At the DFT-r2SCAN level, Cr3GaC2 [P63/mmc, no. 194] shows an a of 2.972 Å, a lattice constant c of 16.90 Å, a crystallographic density D_x of 6.416 g/cm^3 and a ⟨d_NN⟩ of 2.100 Å.
According to MACE-MPA-0 (machine-learned potential), Sc3InGaN5 [Imm2] (-3% biaxial strain in the (001) plane) has an E_strained − E_unstrained of 28.75 meV per atom and a direction-averaged in-plane stress σ_ip (positive for tension) of -14.01 GPa.
At the PBEsol+DMFT level, Cr2O [Pbcn, no. 60] shows a largest long-lived d-shell local moment in the paramagnetic state of 0.609 Bohr magnetons, a largest equal-time local magnetic moment of any d shell of 2.180 Bohr magnetons and a quasiparticle mass enhancement factor m*/m_b of 1.680.
According to PET-MAD-S 1.6 (machine-learned potential), In5GaAlN7 [R3m, no. 160] has a heat of formation of -0.12 eV per atom.